Computed values

electron-induced fragmentation of gas-phase LuF into F⁺, a neutral lutetium atom and 2 outgoing electrons; r2SCAN-D4//ωB97X-D3(BJ) (remark: not checked against measurements; includes a large, rough spin-orbit shift; an atom's spin-orbit lowering may be too small); thermochemical threshold energy at 0 K: 24.74 eV
gas-phase dissociative ionization e⁻ + TaCl4(NMe2) → TaCl3(NMe2)⁺ + Cl + 2 e⁻; r2SCAN-D4//ωB97X-D3(BJ) (remark: not checked against measurements); thermochemical threshold energy at 0 K: 10.20 eV
gas-phase dissociative ionization e⁻ + AlCl2(OtBu) → AlCl(OtBu) + Cl⁺ + 2 e⁻; ωB97M-V//ωB97X-D3(BJ) (remark: not checked against measurements); thermochemical threshold energy at 0 K: 18.11 eV
gas-phase dissociative electron attachment e⁻ + Ge(tBu)Cl3 → GeCl3 + tBu⁻; ωB97M-V//ωB97X-D3(BJ) (remark: not checked against measurements); thermochemical threshold energy at 0 K: 3.26 eV
gas-phase dissociative ionization e⁻ + SiCl3(Me-amd) → SiCl2(Me-amd) + Cl⁺ + 2 e⁻, Me-amd: N,N'-dimethylacetamidinato; PBE0-D3(BJ)//ωB97X-D3(BJ) (remark: not checked against measurements); thermochemical threshold energy at 0 K: 17.48 eV
the gas-phase dissociative electron attachment e⁻ + IrF(CO)3 → Ir(CO)3⁻ + F; r2SCAN-D4//ωB97X-D3(BJ) (remark: not checked against measurements); thermochemical threshold energy at 0 K: 1.95 eV
gas-phase ion-pair formation e⁻ + SiMeI → SiMe⁺ + I⁻ + e⁻; ωB97M-V//ωB97X-D3(BJ) (remark: not checked against measurements); thermochemical threshold energy at 0 K: 6.93 eV
gas-phase dissociative ionization e⁻ + CuH(vtms) → CuH⁺ + SiMe3(vinyl) + 2 e⁻, vtms: vinyltrimethylsilane; B2GP-PLYP-D3(BJ)//ωB97X-D3(BJ) (remark: not checked against measurements); thermochemical threshold energy at 0 K: 11.36 eV
gas-phase dissociative electron attachment e⁻ + HfF4(OMe2) → HfF4⁻ + Me2O; ωB97M-V//ωB97X-D3(BJ) (remark: not checked against measurements); thermochemical threshold energy at 0 K: 0.55 eV
gas-phase dissociative ionization e⁻ + Rh(chd) → Rh⁺ + chd + 2 e⁻, chd: 1,3-cyclohexadiene; r2SCAN-D4//ωB97X-D3(BJ) (remark: not checked against measurements; an atom's spin-orbit lowering may be too small); thermochemical threshold energy at 0 K: 9.90 eV
reaction TiCl₃(OSiH₃)(g) + e⁻ → TiCl₃(g) + SiH₃O⁻(g); r2SCAN-D4//ωB97X-D3(BJ) (remark: not checked against measurements); thermochemical threshold energy at 0 K: 1.75 eV
dissociative electron capture by Mn(OH) to form Mn + OH⁻ in the gas phase; r2SCAN-D4//ωB97X-D3(BJ) (remark: not checked against measurements); thermochemical threshold energy at 0 K: 2.19 eV